{"formula": "Ag4PtY5", "sg": "#123", "xc": "r2SCAN", "E_f [eV per atom]": -0.52}